When a neutral Cd vacancy in Mg2Cd3Se5 (I-4m2) is calculated with r2SCAN+rVV10, the vacancy-induced Δμ_tot is 0.00 μ_B.
We ran r2SCAN+rVV10 on the (10-12) surface plane of Ni2HfSb (P6_3/mmc) (without spin polarization) and found that its E_surf is 1.9 J/m².
When Cu2CdGeTe4 (I-42m) is calculated with HSE06 with spin-orbit coupling, the calculated energy gap is 0.5 eV.
We ran RPBE on the (010) surface of YGe3 (Cmcm) and found that its RPBE molecular adsorption energy of N2 is -0.42 eV.
When TiCuAl (Imma) is calculated with DFT-PBEsol, the atomic volume is 14 Å³/atom.
We ran r2SCAN+rVV10 on WSeS (P-3m1) and found that its magnetization M is 0.0 μ_B/atom.
When GeSi26C27 (F-43m) is calculated with r2SCANh, the formation enthalpy is -0.3 eV/atom.
When InGaO2 (R-3m) is calculated with r2SCAN+rVV10, the formation enthalpy is -1.7 eV/atom.
When hexagonal InGaO3 (P6_3/mmc) is calculated with r2SCAN+rVV10, the conduction-band density of states effective mass is 0.22 mₑ, the hole density-of-states effective mass is 7.78 mₑ, the closest approach in energy of the next band to the lowest conduction band in the vicinity of the CBM is 1.93 eV, the effective electron mass mn* in the direction of lowest mass is 0.22 mₑ, the heaviest principal electron mass is 0.23 mₑ and the energy separation between the CBM and the opposite-spin conduction band edge is 0.00 eV.
We ran DFT-r2SCAN on the (11-2) surface of TaSi15B8P8 (C2) and found that its E_surf is 1.4 J/m².
We ran r2SCAN+rVV10 on LaPO4 (P21/c) and found that its formation enthalpy is -3.4 eV/atom. As measured, it has a formation enthalpy of -1912.5 kJ/mol, or -3.3036 eV/atom (monoclinic, 298 K).
We ran r2SCAN, averaged at 300 K, over all directions on RbBiSiS4 (P21/c) and found that its avg. mh* is 2.53 mₑ.